With RPBE//rev-vdW-DF2, we obtain for AlH(CH3) adsorbed on Al/Ni-terminated NiAl(110) precovered with 2.4 dmap per nm² (1.64 nm² cell, dmap: 1-dimethylamino-2-propoxide) (remark: the same calculation in rev-vdW-DF2 missed its lab check on clean surfaces; the layer has a lower arrangement that the search missed) a formation energy (against Al(s) and CH4(g)) of -0.63 eV.
Calculations on CCHCHCCCHCHC on the (111) surface of platinum with optB88-vdW//rev-vdW-DF2 (remark: the same calculation in rev-vdW-DF2 missed its lab check) yield a formation energy (against CH4(g) and H2(g)) of 8.96 eV.
Calculations on a Si vacancy near the interface of SiO2 on 4H-SiC(1-100) (1.0 Å into the 4H-SiC from interface 1, at a site bonded to 3 C + 1 O, Fermi level at the VBM of 4H-SiC, against Si) with r²SCAN (remark: one site in one model; includes a wider rearrangement of the stack; its rebonding leaves an atom further out short of a bond; not converged with the cell's size; not checked against measurements) yield a formation energy (charge -2) of 10.71 eV and a formation energy (charge -3) of 13.92 eV.
With RPBE//rev-vdW-DF2, we obtain for Al(CH3)2BrCl on Al-terminated ZrAl3(110) with the ZrAl₃-type (D0₂₃) structure (remark: the same calculation in rev-vdW-DF2 missed its lab check) a formation energy (against Al(s), HBr(g), CH4(g), HCl(g) and H2(g)) of -1.73 eV.
With optB88-vdW//rev-vdW-DF2, we obtain for Rh(cyclo[CH2CHCHCHCHCH]) adsorbed on Rh(100) (remark: the same calculation in rev-vdW-DF2 missed its lab check; a bond is so stretched that an adsorbate may be little more than its pieces) a formation energy (against Rh(s), CH4(g) and H2(g)) of 4.78 eV.
Calculations on H adatom on Ir(211) already carrying 9.1 O atoms/nm² (slab area 1.09 × 10⁻¹⁴ cm² per cell) with optB88-vdW//rev-vdW-DF2 (remark: the same calculation in rev-vdW-DF2 missed its lab check on clean surfaces; the layer rearranges into a lower form than its reference; the search may have missed a lower arrangement of the layer) yield a formation energy (against H2(g)) of -0.35 eV and a change in adsorption energy from the clean surface (positive if weaker) of 0.37 eV.
With HSE, we obtain for one added water molecule (whole or as two hydroxyls) in amorphous In-Zn oxide (In:Zn = 1:3) (at a site beside a void where it rests at charge 0 as two hydroxyls, with O bonded to Zn at 2.00 Å, In at 2.14 Å, Zn at 2.15 Å, and O bonded to Zn at 1.94 Å, Zn at 2.02 Å, Zn at 2.10 Å, Fermi level at the conduction band minimum, against water vapour) (remark: a learned potential made the glass; not checked against measurements, and a related check on crystals missed; without dispersion; one site in one model) a formation energy (charge 0) of -1.18 eV.
With r2SCAN+rVV10//rev-vdW-DF2, we obtain for SiF2I adsorbed on Mo/Si-terminated tetragonal MoSi2(110) (remark: the same calculation in rev-vdW-DF2 missed its lab check) a formation energy (against HF(g), SiH4(g), HI(g) and H2(g)) of -5.28 eV.
With RPBE//rev-vdW-DF2, we obtain for CCHCHCC adsorbed on the Al/Ru termination of RuAl(110) (remark: the same calculation in rev-vdW-DF2 missed its lab check) a formation energy (against CH4(g) and H2(g)) of 7.17 eV.
With HSE, we obtain for an In vacancy in the interface region of HfO2 on In-terminated InAs(001) (6.7 Å into the InAs from interface 2, the lower cation-terminated (001) face of InAs against HfO2, at a site bonded to 4 As, Fermi level at the VBM of InAs, against tetragonal In) (remark: one site in one model; a broken-symmetry spin state; a hybrid's energy for a metal is a doubtful reference; not checked against measurements) a formation energy (charge -1) of 4.06 eV.
Calculations on interstitial Cl near the interface of SiO2 on Si3N4 (2.5 Å into the amorphous SiO2 from interface 2, bonded to 1 N at charge +1, bonded to 1 Si at charge -1, Fermi level at the VBM of amorphous Si3N4, against Cl2 molecules) with r²SCAN (remark: one site in one model; not checked against measurements) yield a formation energy (charge 0) of 1.84 eV and a formation energy (charge -1) of 2.46 eV.
With HSE, we obtain for interstitial H near the interface of Si3N4 on Si(111) (2.4 Å into the Si from interface 1, bonded to 1 Si at charge +1, bonded to 1 Si at charge -1, Fermi level at the VBM of Si, against H2 molecules) (remark: one site in one model; not checked against measurements) a formation energy (charge +1) of -0.32 eV, a formation energy (charge 0) of 1.34 eV and a formation energy (charge -1) of 2.26 eV.
Calculations on H_i defect in amorphous In-W oxide, cation ratio In:W = 5:1 (mean over 10 sites having 2 In around them, E_F set at the CBM, ½H2 as reference) with HSE (remark: a learned potential made the glass; not checked against measurements; single trapped electrons weren't searched, and may be lower in hybrids) yield a formation energy (charge -1, counting only the hydride at -1) of 0.84 eV.